Calculated properties

MgAl10O16 (space group R3m), +0.8% uniaxial strain along [1-100] by HSE06 hybrid DFT => average lateral strain -0.200 %
Ti3NbC2N2 (space group R3m), -3% uniaxial strain along [11-20] by PET-OMat-S (machine-learned potential) => mean atomic volume 10.1 Å^3/atom
Y5AsSe4 (space group Immm) by HSE06 hybrid DFT => electronic DOS in a window of about ±0.2 eV centered on the Fermi energy 0.392 states/eV per atom
ZnHgSSe (space group P3m1) by MACE-MPA-0 (machine-learned potential) => mean atomic volume 25.3 Å^3/atom
Ag12Ga3Sn (space group P4/mmm) by DFT (PBEsol) => electronic DOS in a window of about ±0.4 eV centered on the Fermi energy 0.312 states/eV per atom
YCuSnS3 (space group P21/m) by HSE06 hybrid DFT => mean atomic volume 22.1 Å^3/atom
Hf2TiS4Se2 (space group P-3m1), at the lattice parameters of Hf2SnS4Se2 by r²SCAN+D3(BJ) => theoretical lowest direct band-gap energy E_dir 0.404 eV
C8H26Al2N4 (space group P-1), at 3 gigapascals by r²SCAN+D3(BJ) => electron effective mass m* 1.22 m₀
Au4Sc4TeSe7 (space group Pm) by DFT (PBEsol) => electron effective mass m* 0.76 m₀
C11H24Cl6Ga2Te2 (space group P-1), at 1 gigapascals by rev-vdW-DF2 => electron effective mass m* 2.55 m₀
Hf7Si (space group I4/mmm) by r2SCAN meta-GGA => reflectance at 589 nm 54.07 %, index of refraction at 589 nm 2.713, index of refraction at 193 nm 1.356, k at 193 nm 2.280
Sr2CuNiO3Se (space group P4/nmm) by SOGGA => electronic DOS in a window of about ±0.4 eV centered on the Fermi energy 0.415 states/eV per atom, DOS spin polarization near E_F 6.95 %, largest atomic spin magnetic moment 0.760 μB
phosphorus(III) fluoride (PF3) (space group Ama2) by HSEsol => theoretical band-gap energy 7.22 eV
Ti7Fe4Co2 (space group C2/m), at 6 gigapascals by EAM (force field) => mean atomic volume 13.9 Å^3/atom
MnCo7 (space group I4/mmm) by r2SCAN meta-GGA => magnetic moment 2.03 μB per atom
IrCo2Pd2 (space group P4/n) by MACE-MPA-0 (machine-learned potential) => single-crystal elastic constant C44 114.9 GPa, Poisson's ratio ν_H in the Hill approximation 0.309, polycrystalline longitudinal sound velocity 4.978 km/s, polycrystalline shear wave velocity 2.618 km/s, θ_D from elastic constants 365.7 K